1. CuBaGe3 in I4mm, no. 107: PET-OMat-S (machine-learned potential) frequency of the lowest Γ-point optical mode (negative values denote imaginary frequencies) 90.44 1/cm
2. (001)-oriented CuTiSb surface in I4/mmm, no. 139, 20.1 Å thick film: HSE06 hybrid DFT calculated energy gap 0.0 eV
3. (001)-oriented Ag4BaAs2 surface in P42/mnm, no. 136, 8.6 Å thick film: HSE06 hybrid DFT work function Φ 4.1 eV
4. AlTi3C in Pm-3m, no. 221, Pb substituting for Al, sublattice concentration 1/8: DFT (PBEsol) electronic density of states near the Fermi level (within about 0.4 eV) 0.701 states/eV per atom
5. V2TiZrSi8 in P1, no. 1, neutral vanadium vacancy (10-fold site), 36-atom supercell, referenced to the pure elements: DFT (PBEsol) formation energy 1.5 eV
6. Ba2SrRuO6 in R-3, Cl substituting for O, 1 in 24: r2SCAN meta-GGA (remark: not the ground state) electronic density of states near the Fermi level (within about 0.4 eV) 0.305 states/eV per atom, spin polarization ratio near the Fermi energy 98.41 %, cell spin magnetic moment 9 Bohr magnetons, highest spin moment of any atom 1.494 Bohr magnetons
7. CaRu2CP in Cmcm, (100) surface, 7.5 Å film: DFT (PBEsol) surface formation energy 1.9 J/m^2
8. Ga7P3As2Sb2 in Cm, no. 8: DFT (PBEsol) compression modulus 69 GPa
9. ordered BaAs1.5P1.5 in Cm, no. 8: DFT (PBEsol) speed of sound (shear waves, polycrystal) 2.187 km s⁻¹, elastic Debye temperature θ_D 246.2 K
10. (010)-oriented AlGaTe3 surface in Cc, no. 9, 12.6 Å thick film: HSE06 hybrid DFT surface formation energy 0.3 J/m^2
11. MgKRbH4 in I4mm, no. 107: r2SCAN meta-GGA electron effective mass 0.47 mₑ
12. (010)-oriented Al2Cs2P2S surface in C2/m, no. 12, 4.0 Å thick film: WC (remark: doubtful: it includes the strain energy of another functional's geometry) surface formation energy 0.4 J/m^2